Simulation summary

crystal & symmetry & case & functional & remark & result \\
\hline
gallium zinc oxide (amorphous, 1 Ga per 2 Zn) & - & Zn atom (bonded to 4 O; 3.96 Å from the defect) at an O vacancy (charge +2; the missing O was bonded to 1 Ga and 3 Zn; nearest metals Zn at 2.5 Å, Zn at 2.7 Å, Zn at 2.8 Å, Zn at 2.9 Å and Ga at 3.0 Å) & r2SCAN & such values missed their lab check; a learned potential made the glass; includes a lasting rearrangement of the glass & nuclear quadrupole coupling constant C_Q of ⁶⁷Zn -18.1 MHz; asymmetry η_Q of the quadrupole coupling tensor 0.42 \\
β-Si3N4(0001) surface terminated with 6.0 NH2 and 6.0 NH per nm² & - & band of the symmetric N-H stretch of weakly hydrogen-bonded NH2 bonded to Si (one mode per cell) at the reacting site before the step N-H* + SiHCl3 → N-SiHCl2* + HCl, 1.5 nm² cell & PBEsol & such values missed their lab check in r2SCAN+rVV10 & harmonic frequency ω 3367 cm⁻¹ \\
homogeneous gas-phase protolytic reaction between SiI2(CH3)2 and HI producing SiI3CH3 and CH4 & - & - & transition-state theory with Eckart tunneling on CCSD(T)//ωB97X-D3(BJ) & the same calculation in ωB97M-V missed its lab check on rates; its basis overbinds saddles with such heavy atoms, so the barrier is probably too low & log10 of the bimolecular rate constant in cm³/(molecule·s) at 100 °C (high-pressure limit) -41.0; log10 of the bimolecular rate constant in cm³/(molecule·s) at 200 °C (high-pressure limit) -35.2; log10 of the bimolecular rate constant in cm³/(molecule·s) at 300 °C (high-pressure limit) -31.4; log10 of the bimolecular rate constant in cm³/(molecule·s) at 400 °C (high-pressure limit) -28.7 \\
monoclinic HfO2 & P21/c & Sr on Hf's site next to interstitial Li, charge 0, spin 1/2, about C1 symmetry, nucleus: O with 3 Hf at 2.03 to 2.13 Å, 2.77 Å from the atom with the most spin & PBEsol on HSE06 geometries & this charge is never the stable one & a_iso(¹⁷O) -2.27 MHz; axial component of the ¹⁷O hyperfine tensor, (A∥ − A_iso)/2 -4.71 MHz; N↑ − N↓ in the atom's Voronoi cell 0.028 electrons \\